Simulation summary

Calculations on Mg2HgSTe2 (P3m1) with RPBE yield a mean electron effective mass of 0.10 electron masses.